| crystal | symmetry | functional | result |
|---|---|---|---|
| hexagonal Ni₆NbZr | P-6m2 | r2SCAN meta-GGA | quadrupole coupling size (Nb) 46.6 MHz; highest NQR line (Nb) 7.76 MHz |
| monoclinic TiK₂Sb₂Se₆ | C2/m | r²SCAN+rVV10 | quadrupole coupling size (Ti) 6.38 MHz; highest NQR line (Ti) 1.36 MHz; field gradient Vzz (Sb) 1.92 ×10²¹ V/m²; field gradient's asymmetry (Sb) 0.16; quadrupole coupling size (Sb) 25.3 MHz; highest NQR line (Sb) 7.54 MHz |
| orthorhombic AuLaCaTe₃ | Cmcm | r²SCAN+rVV10 | quadrupole coupling size (La) 10.2 MHz; highest NQR line (La) 2.08 MHz |
| tetragonal AgZr₂Mg₂ | I4/mmm | r2SCAN meta-GGA | quadrupole coupling size (Zr) 2.10 MHz; highest NQR line (Zr) 0.629 MHz; field gradient Vzz (Ag) 2.34 ×10²¹ V/m²; field gradient's asymmetry (Ag) 0.00 |